Computed values

Calculations on the (100) surface of AgSe2 in Pa-3 with r2SCAN+rVV10 yield a workfunction of 5.25 eV.

With evGW0, we obtain for rhombohedral As4 Cd1 Ga4 S1 in R3m a theoretical band gap of 1.51 eV.

Calculations on cubic Ge53 Mn1 in F4̄3m with r2SCAN yield a formation enthalpy of 0.02 eV per atom.

With r2SCAN+rVV10, against HSE06's band edges, we obtain for interstitial H in C6N4 in P21/c a deepest defect energy level (above the VBM or below the CBM, whichever is closer) of 0.81 eV, a donor transition level below the conduction band minimum of 0.81 eV, an acceptor charge transition level referenced to the VBM of 2.95 eV and a H⁺ interstitial formation energy at the valence band edge of -1.18 eV.

Calculations on the (10-10) surface of Ge3Te2Se in P-3m1 with r2SCAN+rVV10 yield a γ_surf of 0.40 J/m2.

Calculations on orthorhombic magnesium germanium nitride with r2SCANh yield a formation enthalpy of -0.74 eV per atom.

Calculations on the hexagonal Ba1 In2 Pt3(101̄0) surface in P6/mmm with r2SCAN yield a workfunction of 2.92 eV.

With r2SCAN, we obtain for cubic Pt7 Sc1 in Fm3̄m a shear elastic modulus of 71 GPa and an elastic modulus (E) of 195 GPa.

With PBEsol, we obtain for orthorhombic Ca1 Nb3 O6 in Immm (compare: elements) a GGA-PBEsol atomic volume of 11.96 Å3/atom, an E_f (PBEsol) of -2.712 eV per atom and a highest PBEsol on-site magnetic moment of 0.00 μB.

Calculations on rhombohedral Ba2 Cu1 Si1 in R3m with r2SCAN yield a theoretical band gap of 0.00 eV.

With r2SCAN+rVV10, we obtain for monoclinic Ag8 Ge4 Hg3 Pd1 S8 Te8 in C2 a shear elastic modulus of 13 GPa and an elastic modulus (E) of 37 GPa.

With B3LYP, we obtain for rhombohedral Ga31 Lu1 O48 in R3 a theoretical fundamental gap including spin–orbit effects of 4.62 eV, a density of 6.43 g/cc and a decomposition energy (negative if stable) of 75 meV atom⁻¹.

Calculations on monoclinic Ag2 Hg1 S3 Se1 Sn1 in Cm with HSE06 yield a theoretical min. direct gap of 0.83 eV, a density of 5.73 g/cc and a decomposition energy (negative if stable) of 6 meV atom⁻¹.

With r2SCAN, we obtain for the cubic Al26 B1 P27(110) surface in F4̄3m an ionization potential (IP) of 5.89 eV.

With r2SCAN+U, we obtain for triclinic Ca9 Na1 O50 Si10 Ta1 Ti9 in P1 a bulk elastic modulus of 131 GPa.

With HSE06, we obtain for pyrochlore gadolinium hafnate an average volume per atom of 13.3 Å3/atom.

Calculations on rhombohedral Hg1 Mg1 S1 Se1 in R3m with r2SCAN yield a r2SCAN-calculated ε_inf of 6.60.

With r2SCAN, we obtain for Sr2GaSbO6 in I4/m a formation enthalpy of -2.46 eV per atom.

Calculations on Ca4Ir3O10 in P21/c with r2SCAN yield a density of 7.02 g/cc, a decomposition energy (negative if stable) of 124 meV atom⁻¹, a cohesive energy (E_coh) of 5.36 eV per atom and a DOS(EF) of 0.31 per eV per atom.

With LDA, we obtain for orthorhombic C1 Nb3 Zr1 in Pnma a formation enthalpy of -0.14 eV per atom.

With r2SCAN, we obtain for orthorhombic Au5 Ba1 Sn2 in Immm a density of 11.99 g/cc, a decomposition energy (negative if stable) of 25 meV atom⁻¹, a cohesive energy (E_coh) of 3.61 eV per atom and a DOS(EF) of 0.36 per eV per atom.

With r2SCAN+rVV10, we obtain for tetragonal As4 Ge1 Hg2 Sn1 in I4̄ an elongation ratio of the Wulff shape of 1.01, a flatness of the equilibrium crystal habit of 1, a relative area of the most exposed facet family in the Wulff construction of 25 %, a weighted surface energy of the Wulff shape of 0.607 J/m2, an E_form (5 nm NP) of 0.113 eV per atom and a Wulff shape sphericity Ψ of 0.97.

With HSE06, we obtain for TbFeO3 in Pnma (remark: 4f levels left out) a theoretical min. direct gap of 3.63 eV.

With the study of doping limits (r2SCAN, against HSE06's band edges), we obtain for cubic Ge3 Mg2 O8 in P4₃32 a VBM-referenced Fermi energy at the hole-doping limit of 2.45 eV and an EC − EF at the n-type doping limit of 0.53 eV.

With r2SCAN, we obtain for orthorhombic Cu48 Sb1 Sn15 in Fmm2 a shear elastic modulus of 43 GPa and an elastic modulus (E) of 114 GPa.

With r2SCAN, we obtain for the (101) surface of Fe6AlSn in P4/mmm a γ_surf of 1.92 J/m2.

Calculations on a neutral vacancy on the copper sublattice (V_Cu) in orthorhombic Cd1 Cu2 S2 Sn1 Te2 in Fmm2 (copper-rich environment) with r2SCAN yield an E_form of 0.31 eV.

With r2SCAN, we obtain for Ca16PtSi7O32 in P1 a density of 3.30 g/cc, a decomposition energy (negative if stable) of 54 meV atom⁻¹ and a cohesive energy (E_coh) of 6.04 eV per atom.

With DD-RSH-CAM, we obtain for tetragonal Br1 F1 Sn1 in P4/nmm (atoms: as cut) a theoretical Eg (DD-RSH-CAM) of 3.24 eV.

With r2SCAN, we obtain for the monoclinic LaPt₂Ge₂(212̄) surface in P2₁/c a workfunction of 4.04 eV.

Calculations on tetragonal Ag1 Ba2 O4 Y1 in P4/mmm with r2SCAN yield an average volume per atom of 20.2 Å3/atom.

Calculations on orthorhombic Nb1 O4 Ru1 in Cmmm with r2SCAN, with faces that a learned potential relaxed and DFT didn't yield an E_f (5 nm NP, from slabs relaxed by MLIP, not DFT) of -1.902 eV per atom.